When a pair made of a Sc-on-Hf substitution and a Si-on-Hf substitution in monoclinic HfO2 (charge 0, spin 1/2, about C1 symmetry, nucleus: O with 1 Si at 1.83 Å and 2 Hf at 2.11 Å, 2.48 Å from the atom with the most spin) is calculated with DD-PBE0 on HSE06 geometries (remark: a lower, rearranged state exists), the isotropic hyperfine parameter a for ¹⁷O is -2.86 MHz, the ¹⁷O dipolar hyperfine coupling T (A∥ = a_iso + 2T) is -3.32 MHz, the oxygen-17 quadrupole coupling constant (QCC) is -2.85 MHz and the net unpaired spin inside the atomic Voronoi polyhedron is 0.017 electrons.